Q: What does r2SCAN+rVV10 give for LaLuO8Ta2 (#5) (-2.4% (100) biaxial strain) (remark: doubtful)?
A: The hole mass (harmonic mean over directions) is 2.556 m_e.

Task: estimate the r2SCAN+rVV10 result for Sb2Mn2O7 (Fd-3m) (remark: not the ground state).
Answer: hole mass (harmonic mean over directions) 4.155 m_e and largest spin moment on one atom 2.488 μB